{"compound": "C₁₀H₁₂N₄O₂SZn", "space_group": "P1̄, no. 2", "method": "r2SCAN+rVV10 shifted to the HSE06 gap", "calculated absorption onset relative to the band gap [eV]": 0.07, "photon energy at which the direct absorption coefficient reaches 10 μm⁻¹ [eV]": 3.10, "coefficient of direct absorption for 589 nm light [per μm]": 0.00, "ideal solar cell efficiency for a 0.5 μm thick absorber with direct absorption only [%]": 5.1}
{"compound": "CaPdIO₆", "space_group": "P3̄1c, no. 163", "method": "r2SCAN shifted to the HSE06 gap", "calculated absorption onset relative to the band gap [eV]": 0.00, "photon energy at which the direct absorption coefficient reaches 10 μm⁻¹ [eV]": 2.69, "coefficient of direct absorption for 589 nm light [per μm]": 0.00, "ideal solar cell efficiency for a 0.5 μm thick absorber with direct absorption only [%]": 13.8}
{"compound": "ordered HfSe₁.₅S₁.₅", "space_group": "Pm, no. 6", "method": "r2SCAN+rVV10 shifted to the HSE06 gap", "calculated absorption onset relative to the band gap [eV]": 0.69, "photon energy at which the direct absorption coefficient reaches 10 μm⁻¹ [eV]": 2.26, "coefficient of direct absorption for 589 nm light [per μm]": 7.8, "ideal solar cell efficiency for a 0.5 μm thick absorber with direct absorption only [%]": 15.3}
{"compound": "TiTa₃O₆", "space_group": "R3̄, no. 148", "method": "r2SCAN+U shifted to the HSE06 gap", "calculated absorption onset relative to the band gap [eV]": 0.10, "photon energy at which the direct absorption coefficient reaches 10 μm⁻¹ [eV]": 1.73, "coefficient of direct absorption for 589 nm light [per μm]": 25, "ideal solar cell efficiency for a 0.5 μm thick absorber with direct absorption only [%]": 30.4}